Within HSE06, a neutral Sr vacancy defect (VSr) (site 2 of 2) in Sr₂CuSi (#160) (28-atom cell, from the pure elements) (remark: doubtful: it includes the strain energy of another functional's geometry) is found to have an E_form of 2.17 eV.
Within PBEsol, a neutral In-on-Sn antisite (InSn) (next to 3 Ag, 3 In and 6 Sn) in Ag₃In₇Sn₂ (#156) (36-atom cell, from the pure elements) is found to have an E_form of 0.10 eV.
A neutral Al-on-Hf antisite (12-fold site) in Hf6MoAl (C2/m) (32-atom cell, from the pure elements) was studied in PBEsol, where its E_form equals -0.51 eV.
A neutral Ga-on-Al antisite (GaAl) (site 3 of 4) in Ga₃Al₄P₆As (#160) (56-atom cell, from the pure elements) was studied in SevenNet-0 (machine-learned potential), where its E_form equals 0.46 eV.
Within r2SCAN+D3(BJ)-ATM, neutral H at an interstitial site (Hᵢ) in In₅NAs₄ (#82) (30-atom cell, from the pure elements) is found to have an E_form of 0.76 eV.
Within MACE-MPA-0 (machine-learned potential), a neutral Si vacancy defect (Va(Si)) (site 1 of 6) in VMoPt₄Si₆ (#6) (24-atom cell, from the pure elements) is found to have an E_form of 1.89 eV.
A neutral Al vacancy defect (VAl) (10-fold site) in Y₃Ru₂Al₉ (#71) (42-atom cell, from the pure elements) was studied in r2SCAN, where its E_form equals 2.12 eV.
A neutral Cd vacancy defect (VCd) (site 1 of 3) in Cd₃ZnS₄ (#160) (32-atom cell, from the pure elements) was studied in r2SCAN+rVV10, where its E_form equals 4.34 eV.
A neutral Ti vacancy defect (VTi) (5-fold site) in Ti₅As₃ (#193) (32-atom cell, Ti-rich) was studied in HSE06 (remark: doubtful: it includes the strain energy of another functional's geometry), where its E_form equals 1.34 eV.
Within HSE06, a neutral Sr vacancy defect (VSr) (14-fold site) in Sr₃Ga₈ (#2) (44-atom cell, Ga-rich) (remark: doubtful: it includes the strain energy of another functional's geometry) is found to have an E_form of 1.29 eV.
A neutral Nb vacancy defect (VNb) (site 7 of 7) in Nb₁₃Rh₃ (#38) (32-atom cell, Nb-rich) was studied in HSE06 (remark: doubtful: it includes the strain energy of another functional's geometry), where its E_form equals 3.17 eV.
Within r2SCAN+SOC, a neutral Cd-on-Hg antisite (CdHg) (site 1 of 2) in Cd₂Hg₂ZnS₅ (#8) (50-atom cell, from the pure elements) (remark: doubtful: it includes the strain energy of another functional's geometry) is found to have an E_form of -1.14 eV.
A neutral Pd-on-Au antisite (PdAu) (site 1 of 2) in La₈Ir₃PdAu₄ (#166) (32-atom cell, from the pure elements) was studied in PBEsol, where its E_form equals 0.12 eV.
Within r2SCAN+SOC, a neutral Mo-on-W antisite (MoW) (site 2 of 2) in TiW₂MoAl₁₂ (#25) (32-atom cell, from the pure elements) (remark: doubtful: it includes the strain energy of another functional's geometry) is found to have an E_form of -0.76 eV.
A neutral V-on-Zr antisite in a sheet of Zr2VSe6 (36-atom cell, from the pure elements) was studied in r2SCAN, where its E_form equals 2.27 eV.
A neutral Pd-on-Ni antisite (PdNi) (site 3 of 3) in PdNi₃Se₆ (#146) (30-atom cell, from the pure elements) was studied in r2SCAN+rVV10 (remark: doubtful: it includes the strain energy of another functional's geometry), where its E_form equals 0.03 eV.